Calculated properties

| formula | symmetry | case | theory | remark | result |
|---|---|---|---|---|---|
| CdTe (cadmium(II) telluride) | F-43m, No. 216 | tensile axis ∥ [100], all other σ_ij = 0 | DFT-r2SCAN | - | E_strain at tensile strain ε = 1% 0.3 meV atom⁻¹; E_strain at tensile strain ε = 2.5% 1.7 meV atom⁻¹; E_strain at tensile strain ε = 5% 6.9 meV atom⁻¹; E_strain at tensile strain ε = 7.5% 16.1 meV atom⁻¹; E_strain at tensile strain ε = 10% 29.3 meV atom⁻¹; E_strain at tensile strain ε = 12.5% 46.7 meV atom⁻¹ |
| clean W(110) | - | tricarbonyl(cycloheptatriene)molybdenum adsorbed on a full inhibitor layer of aniline (bound by aniline → C6H6N* + ½ H2; 2.0 per nm²), cell footprint 1.48 nm² | r2SCAN+rVV10 | not checked against measurements | adsorption energy for molecular (undissociated) adsorption, negative if favorable -1.21 eV |
| polar orthorhombic (Pca21) HfO2 with Sc on 6.25% of the cation sites and compensating vacancies on 1.56% of the O sites | - | (001) film with ε_xx = ε_yy = -1% in the film plane, one quasirandom Hf30Sc2O63 supercell, monodomain, index 1 for the long axis, index 3 for the polarization direction relative to fluorite | DFT-PBEsol | not checked against measurements | stiffness tensor element c11 413 GPa; stiffness tensor element c22 394 GPa; stiffness tensor element c33 404 GPa; stiffness tensor element c23 140 GPa; stiffness tensor element c13 131 GPa; stiffness tensor element c12 174 GPa |
| rock-salt columbium carbide | - | - | PBEsol + Boltzmann transport | the same calculation in r2SCAN missed its lab check; the mean free path is too short for Boltzmann transport to be reliable | electron mean free path λ at 295 K, from the ρλ product and the phonon-limited resistivity 3.95 nm; λ_e (current-weighted, T = 295 K) 4.13 nm |
| Al at the (11-22)[1-100] symmetric tilt grain boundary in hcp Ru | - | sitting substitutionally on Ru positions, solute excess counted as 1.06 solute atoms per nm² | DFT-r2SCAN | - | min. Al-Ru interatomic distance, d_min 2.63 Å; Bader charge of the Al solute 1.96 e; Δδ_n (normal expansion, relative to clean GB) 0.00 Å |
| surface reaction CH3CH2CH2_ads → CH3CH2CH_ads + H_ads on single-crystal Mo(321) | - | - | r2SCAN+rVV10//rev-vdW-DF2 | the same calculation in rev-vdW-DF2 missed its lab check | E_a from the adsorbed reactant 0.70 eV |
| low-density a-InGaZnO4 model with ρ = 5.53 g·cm⁻³ | - | metal with a share of the trapped electrons at interstitial H (charge -1; with two electrons trapped on metals) | r2SCAN ΔSCF | not checked against measurements; a learned potential made the glass; without the cell's charged background, about 0.2 eV higher per unit of positive charge; some sites may ionize in a larger cell; some sites aren't minima in HSE06; most sites include a lasting rearrangement of the glass; most sites are probably less stable than at charge +1 | mean In 3d core-level binding-energy shift over 38 In sites (relative to the In mean in the defect-free film) -0.32 eV; min. ΔBE(In 3d) (38 In sites, vs. mean In BE of the defect-free film) -0.91 eV; In 3d chemical shift with respect to the average In 3d binding energy in the defect-free film, highest of 38 sites where that atom is indium 0.36 eV; average In 3d binding energy shift of the 10 In atoms coordinated by 3 O, with respect to the In average in the defect-free film -0.33 eV; average In 3d binding energy shift of the 22 In atoms coordinated by 4 O, with respect to the In average in the defect-free film -0.34 eV; average In 3d binding energy shift of the 5 In atoms coordinated by 5 O, with respect to the In average in the defect-free film -0.29 eV |
| amorphous mixed oxide of indium, gallium and zinc in the atomic proportions 1:2:1 | - | O atom (neighbours Ga at 1.88 Å (which has 4 O), Ga at 1.94 Å (4 O), In at 2.19 Å (5 O), In at 2.43 Å (5 O); 2.96 Å from the defect) at an O vacancy holding one H (charge 0; as H on metal; the missing O was bonded to 3 In and 1 Ga; nearest metals Ga at 2.2 Å, In at 2.4 Å, In at 2.5 Å, In at 2.6 Å and Zn at 3.1 Å) | LAK on r2SCAN geometries | not checked against measurements; a learned potential made the glass; it may ionize in a larger cell; this form is never the stable one in HSE06 | isotropic hyperfine interaction constant of the ¹⁷O nucleus -113 MHz; smallest-magnitude ¹⁷O A-tensor principal component -102 MHz; intermediate-magnitude principal value of the ¹⁷O hyperfine tensor -103 MHz; largest-magnitude principal value of the ¹⁷O hyperfine tensor -135 MHz |